Calculated properties

- dinickel silicide (Pnma, #62), V_Ni–P complex, the lowest of the inequivalent Ni sites: r²SCAN+rVV10 on rescaled r²SCAN geometries (remark: not checked against measurements; the lowest interstitial has a host atom off its site, which may take a high barrier to reach; in the undisturbed crystal it would dissolve less, bind to vacancies more strongly and perhaps move faster; includes the vacancy's move to another kind of site) base-10 logarithm of the number of vacancies per host atom needed to bind half of the phosphorus atoms at 100 °C -35.0, base-10 logarithm of the number of vacancies per host atom needed to bind half of the phosphorus atoms at 400 °C -19.7, base-10 logarithm of the number of vacancies per host atom needed to bind half of the phosphorus atoms at 800 °C -12.6